Calculated properties

| Crystal | Space group | System | Functional | Remark | Conduction-band effective mass [m_e] | measured |
|---|---|---|---|---|---|---|
| wurtzite CuCl | P63mc | +1.6% uniaxial strain along [1-100] | r²SCAN+D3(BJ) | - | 0.27 | unstrained CuCl (phase not stated): electron mass 0.43 m_e (weighted average over directions) |
| W4S7Se | P3m1 | at 1 GPa | GFN1-xTB (tight binding) | - | 0.62 | - |
| TiGeSi2O8 | No. 156 | under 10 GPa pressure | PBEsol+U | - | 0.93 | - |
| cadmium sulfide (CdS) | No. 186 | - | PBE | - | 0.12 | CdS (phase not stated): electron mass 0.204 m_e (300 K, zincblende and wurtzite not distinguished) |
| yttrium indium gallium nitride (Y3In2GaN6) | No. 99 | - | r2SCAN | - | 0.15 | - |
| In2Ga3As3P2 | No. 160 | - | MS2 | - | 0.07 | - |
| gallium aluminum oxide (GaAlO3) | No. 4 | [100] axis strained by +1.5%, remaining dimensions unchanged | PBEsol | - | 0.41 | - |
| scandium indium aluminum nitride (ScIn2AlN4) | No. 156 | - | PBEsol | - | 0.18 | - |
| calcium strontium oxide (CaSrO4) | No. 12 | - | PBEsol+D3 | doubtful | 1.36 | - |
| NaH2N | No. 82 | under 2 GPa pressure | r2SCAN | - | 0.48 | - |
| scandium indium oxide (ScInO3) | No. 161 | - | PBEsol | - | 0.39 | - |
| ZnSiN2 | No. 160 | - | vdW-DF-cx | - | 0.23 | - |
| lutetium yttrium nickel antimonide (LuY2Ni3Sb3) | No. 156 | - | PBE | doubtful: the gap is so narrow that the bands may be inverted | 0.75 | - |
| Al4GeO8 | C2/m | - | PBEsol | - | 0.41 | - |
| HfSn3Se6S2 | - | ultrathin sheet | r2SCAN | - | 0.31 | - |
| K3NaTe2O6 | No. 147 | - | PBE | - | 1.20 | - |
| β-Na3SbS4 | - | - | PBEsol | doubtful | 0.76 | - |
| Ge2ZrSnO6 | No. 160 | ε_biax = +2% in the (10-10) plane, all other strains zero | LAK | - | 0.77 | - |
| Pb3ZnSeTe3 | No. 160 | - | AM05 | - | 0.52 | - |
| Li4Cl3Br | No. 12 | biaxially strained by -2.4% in the (010) plane | r2SCAN | - | 0.44 | - |
| Mn2STe | No. 6 | [100] axis strained by +1.5%, remaining dimensions unchanged | r²SCAN+rVV10 | - | 1.42 | - |
| lead titanium zirconium oxide (Pb3TiZr2O9) | No. 65 | under 3 GPa pressure | LDA | - | 0.35 | - |
| GeTi3O8 | No. 149 | [0001] axis strained by -4.5%, remaining dimensions unchanged | r2SCAN | - | 2.04 | - |
| SnSSe | No. 9 | [010] axis strained by +1.6%, remaining dimensions unchanged | LDA | - | 0.26 | - |
| TiSiC2 | P3m1 | - | optB88-vdW | - | 0.92 | - |
| Cs2AgInCl6 double perovskite | Fm-3m | +1% uniaxial strain along [111] | PBEsol | - | 0.26 | - |
| Ga4Se3S | No. 160 | - | PBE+D3(BJ) | - | 0.13 | - |
| ZnHfSi2O7 | No. 5 | - | mBJ | - | 0.68 | - |
| Sc4N3F3 | No. 5 | - | PBEsol | - | 1.83 | - |
| monoclinic In2Ge2O7 | - | +1% [010] uniaxial strain | TPSS | - | 0.24 | - |
| Li2TaNbS6 | R3 | - | PBE | - | 0.54 | - |
| indium gallium phosphide (InGa3P4) | No. 160 | - | PBE | - | 0.11 | - |